First-principles data

| Compound | Symmetry | Theory | Result |
|---|---|---|---|
| La₃Ni₂Al₇ | R3̄m | DFT (r2SCAN) | mean atoms-in-molecules (AIM) charge on La 1.16 e; mean atoms-in-molecules (AIM) charge on Ni -2.24 e; mean atoms-in-molecules (AIM) charge on Al 0.14 e |
| SrPt₂SnBi | P2₁/m | r2SCAN+rVV10 | mean atoms-in-molecules (AIM) charge on Sr 1.45 e; mean atoms-in-molecules (AIM) charge on Pt -1.16 e; mean atoms-in-molecules (AIM) charge on Sn 0.65 e; mean atoms-in-molecules (AIM) charge on Bi 0.21 e |